## clean wz-ZnO(10-10) surface, surface Zn atom (bonded to 3 O, and to Cl of the adsorbate; 0.1 Å below the adsorbate-free surface's top heavy atom; one of 2 alike) beside intact adsorbed HfCl4, coverage 0.75 per nm²
r2SCAN ΔSCF on r2SCAN+rVV10 geometries results
remark: its lab check passed, but had no case like this; its calibration, in a metal, may not carry over
binding energy E_b of the zinc 2p3/2 level with respect to the vacuum level of the surface without adsorbates (calibrated to one measured line): 1027.11 eV

## polar orthorhombic HfO₂ (space group No. 29), complex of a scandium atom occupying a hafnium lattice site and a tantalum atom occupying a hafnium lattice site (Sc(Hf)–Ta(Hf)), charge -1, spin 1/2, about C1 symmetry, nucleus: Hf with 7 O at 2.03 to 2.26 Å, 3.41 Å from the atom with the most spin
PBEsol on HSE06 geometries results
remark: the electron may be partly the host's own
spin-up minus spin-down electron count in the atom's Voronoi cell: 0.013 electrons

## amorphous In-Ga-Zn oxide (In:Ga:Zn = 1:4:1), O atom (bonded to 1 In and 2 Ga; 3.43 Å from the defect) at an O vacancy holding one H (charge +1; as H on metal; the missing O was bonded to 3 Ga; nearest metals Ga at 1.8 Å, Ga at 2.0 Å, Ga at 2.5 Å, Ga at 3.4 Å and In at 3.6 Å)
DFT-r2SCAN results
remark: such values missed their lab check; a learned potential made the glass
¹⁷O C_Q: 3.83 MHz
quadrupole asymmetry parameter η: 0.75

## clean (2 × 1) Si(001) surface, band of the bend of SiH bonded to three Si (2 modes per cell) at the reacting site after the step SnH4(g) → SnH3* + H* (at neighbouring atoms of two dimers in one row (bare Si and bare Ge)), 2.4 nm² cell
r2SCAN+rVV10 results
remark: the product may have lower forms
harmonic frequency ω of the band's lowest-frequency mode: 593 cm^-1
upper end of the band's harmonic frequency range: 608 cm^-1